Calculated properties

formula & space group & case & theory & result & measured \\
\hline
Ni2Fe(CN)6 & P-31m & - & DFT (r2SCAN) & formation energy per atom 0.26 eV/atom & - \\
Cs2GaSbF6 & C2/m & no spin & DFT (r2SCAN) & ρ 4.32 g/cm3; cohesive energy 3.88 eV/atom & - \\
I8MnMo2 & C2/m & - & r2SCAN+U+rVV10 & calculated E_gap 1.60 eV & - \\
gadolinium sesquisulfide (Gd2S3) & I-42d & - & DFT (r2SCAN) & ρ 6.13 g/cm3; energy above the convex hull of competing phases 27 meV/atom; cohesive energy 5.71 eV/atom & Gd2S3 (orthorhombic, Pnma): density = 6.19 g/cm³ \\
barium oxide (BaO) & P4/nmm & - & r2SCANh & calculated minimum direct band gap 4.95 eV; ρ 6.25 g/cm3 & BaO (Fm-3m): density = 5.992 g/cm³; BaO (NaCl type, Fm-3m): smallest direct gap = 3.98 eV (single crystal, 2 K, direct gap at X point) \\
FeTiReO7 & R3 & - & r2SCAN+U & calculated E_gap 2.55 eV & - \\
ordered Li4Sn0.5Si0.5 & I41/a & - & DFT (r2SCAN) & magnetization M 0.00 μ_B/atom & - \\
orthorhombic bismuth trifluoride & - & - & derived from G0W0 from HSE06 & band gap increase from HSE06 to G0W0 1.58 eV & - \\